At the rev-vdW-DF2 level, the reaction HCl* → Cl* + H* on Al/Cu-terminated θ-CuAl2(101) shows a Cl-H bond length in the transition state (breaking bond) of 1.48 Å, a transition-state imaginary-mode wavenumber with immobile slab atoms, sign dropped of 181 cm^-1, a net Bader charge of the adsorbate at the transition state of -0.33 e and a ΔZPE‡ (forward) of -0.08 eV.